First-principles data

Within DFT (PBE), rock-salt MgSe is found to have a ρ_calc of 4.105 g/cm³, an average nearest-neighbor distance ⟨dNN⟩ of 2.754 Å, an a-axis lattice constant of 5.508 Å and a mean bond length between the Mg site and its 6 nearest neighbours of 2.754 Å. In the lab, MgSe (Fm-3m) shows a density of 4.27 g/cm³ (halite type) and a = 5.45 Å (rock-salt, 298 K).